Simulation summary

compound, case, functional, d_min(Al_ads-Rh_surf) [Å], d_min(Cl_ads-Rh_surf) [Å], d_min(C_ads-Rh_surf) [Å], largest Δd(Al-C) on adsorption [Å], largest Δd(Al-Cl) on adsorption [Å], largest Δd(C-H) on adsorption [Å]
AlMeCl2 adsorbed on bare Rh(111), "coverage 1.01 per nm², intact", r2SCAN+rVV10, 2.44, 2.46, 2.16, 0.323, 0.154, 0.017